First-principles data

compound, symmetry, system, theory, remark, formation enthalpy [eV]
NbMo2ReS8, Pmm2, "Mo(i)×, relative to the pure elements, supercell of 24 atoms", HSE06+D3(BJ), doubtful: it includes the strain energy of another functional's geometry, -0.11
Tl2Fe3S4, C2/m, "V(Fe)× (site 1 of 2), relative to the pure elements, supercell of 36 atoms", PBEsol, "doubtful: the cells may be in different spin or electronic states, so their differences needn't come from the stated change", 0.82
Ca3MnNiO6, R-3c, "Ni(Mn)×, relative to the pure elements, supercell of 44 atoms", PBEsol, not the ground state, 3.03
HfPd14Ag, P4/mmm, "V(Pd)× (site 5 of 5), relative to the pure elements, supercell of 32 atoms", r²SCAN, -, 1.38
Zr4NbN5, R-3m, "V(N)× (site 3 of 3), relative to the pure elements, supercell of 30 atoms", PET-OMat-S (machine-learned potential), -, 3.26
ordered PbS0.75Se0.25, Cmmm, "Se(Pb)× (site 3 of 4), relative to the pure elements, supercell of 32 atoms", HSE06, doubtful: it includes the strain energy of another functional's geometry, 2.31
YRuZn4, F-43m, "V(Y)×, relative to the pure elements, supercell of 24 atoms", MACE-MPA-0 (machine-learned potential), -, 3.34
BeZn6S4Te3, Cm, "Be(i)×, relative to the pure elements, supercell of 28 atoms", AM05, doubtful: it includes the strain energy of another functional's geometry, 2.46
TiVW4N6, Pm, "C(i)×, relative to the pure elements, supercell of 24 atoms", r²SCAN+SOC, doubtful: it includes the strain energy of another functional's geometry, 5.50
Y5SnSi2, I4/mcm, "V(Si)×, relative to the pure elements, supercell of 32 atoms", optPBE-vdW, doubtful: it includes the strain energy of another functional's geometry, 2.70
Ag5CuSn2, Fmm2, "V(Cu)×, relative to the pure elements, supercell of 32 atoms", PBEsol, -, 0.20
TiNiCu4Al2, Pmmm, "Ni(Ti)×, relative to the pure elements, supercell of 32 atoms", PBEsol, -, 0.11
In4SnO8, C2/m, "V(In)× (4-fold site), relative to the pure elements, supercell of 26 atoms", SCAN+rVV10, doubtful: it includes the strain energy of another functional's geometry, 8.86
Lu2Te3, Fddd, "neutral Lu vacancy (site 2 of 2), 40-atom cell, Te-rich", HSE06, doubtful: it includes the strain energy of another functional's geometry, 2.77
AuGeAs2, I-42d, "neutral Au vacancy, 32-atom cell, from the pure elements", BLYP, doubtful: it includes the strain energy of another functional's geometry, -0.27
Sr2AgGa, P21/m, "V(Sr)× (next to 4 Ag and 3 Ga), relative to the pure elements, supercell of 32 atoms", r²SCAN, -, 1.96
Zr4TiNbN6, P3m1, "Nb(Zr)× (site 4 of 4), relative to the pure elements, supercell of 48 atoms", HSE06, doubtful: it includes the strain energy of another functional's geometry, 1.32
CaMg5P4, P-3m1, "V(P)× (next to 3 Ca and 4 Mg), relative to the pure elements, supercell of 40 atoms", r²SCAN+D4, doubtful: it includes the strain energy of another functional's geometry, 4.38
LaPdMnGe2, I-4m2, "Pd(La)×, relative to the pure elements, supercell of 25 atoms", PBEsol, -, 3.58
Sn3GeSi10, Cm, "Ge(Si)× (site 2 of 10), relative to the pure elements, supercell of 42 atoms", HSE06, doubtful: it includes the strain energy of another functional's geometry, -0.07
Pb2Sn8Se5Te5, P1, "Sn(Pb)× (next to 6 Se), relative to the pure elements, supercell of 40 atoms", SevenNet-l3i5 (machine-learned potential), -, 0.31
Zr4InGe, P4/mcc, "V(Ge)×, relative to the pure elements, supercell of 24 atoms", PBEsol, -, 3.54
Ca2Pt4Zn3Ga, P-4m2, "Ca(i)×, relative to the pure elements, supercell of 30 atoms", HSE06, doubtful: it includes the strain energy of another functional's geometry, 2.31
Ti4Ru2NiAl9, P4mm, "V(Ru)× (site 1 of 2), relative to the pure elements, supercell of 32 atoms", r²SCAN+SOC, doubtful: it includes the strain energy of another functional's geometry, 1.84
Na2AgPO4, I-42m, "Na(Ag)×, relative to the pure elements, supercell of 32 atoms", r²SCAN, -, -2.99
TiSn3S7Se, R3m, "V(Sn)×, relative to the pure elements, supercell of 24 atoms", r²SCAN, -, 2.24
CuIn2Se3Cl, P1, "V(In)× (site 2 of 2), relative to the pure elements, supercell of 35 atoms", HSE06, doubtful: it includes the strain energy of another functional's geometry, 2.75
La2Au3AgAl4, P-4m2, "neutral Al vacancy (site 1 of 3), 30-atom cell, from the pure elements", r²SCAN, -, 2.08
InAl3P4, P-4m2, "neutral In vacancy, 64-atom cell, from the pure elements", SevenNet-0 (machine-learned potential), -, 2.09
ordered Mg2Si0.25Ge0.75, Pm-3m, "V(Mg)×, relative to the pure elements, supercell of 24 atoms", LDA, doubtful, 1.85
ordered Ga0.75Al0.25As, R3m, "Ga(Al)× (site 2 of 2), relative to the pure elements, supercell of 48 atoms", r²SCAN, -, 0.35
Ba2Au, I4/mmm, "V(Au)×, supercell of 27 atoms, under barium-rich conditions", HSE06, doubtful: it includes the strain energy of another functional's geometry, 0.26